{"compound": "BeAg2SnTe4", "space_group": "I-42m", "system": "Pb substituting for Ag, 1 in 8", "method": "M06-SX", "remark": "doubtful: the average over energy may be far from the value at the Fermi level itself, and can even change the other way", "mean density of states in a window of roughly ±0.4 eV centred on E_F [states/eV per atom]": 0.121}
{"compound": "BaSr2Au3O6", "space_group": "C2/m", "method": "WC", "mean density of states in a window of roughly ±0.4 eV centred on E_F [states/eV per atom]": 1.059, "mixing enthalpy with respect to R-3m BaAuO2 and R-3m SrAuO2 [meV per atom]": 1.245}